Computed values

[ωB97M(2)//PBE0-D3(BJ)] gas-phase reaction Sb(NEtMe)3 + H2O → Sb(NEtMe)2(OH) + HNEtMe (remark: not checked against measurements; the barrier from the reactants' complex may be much higher): ΔH‡ (298 K), one step, relative to separated reactants = 25.5 kJ/mol
[PW6B95-D3(BJ)//ωB97X-D3(BJ)] formation of PtH(SiHCl2)Cl2(CO)2 from PtCl2(CO)2 and SiH2Cl2 by gas-phase oxidative addition (remark: the same calculation in ωB97M-V missed its lab check on activation energies): enthalpy barrier at 298 K with respect to the free reactants on the singlet potential energy surface = 97.7 kJ/mol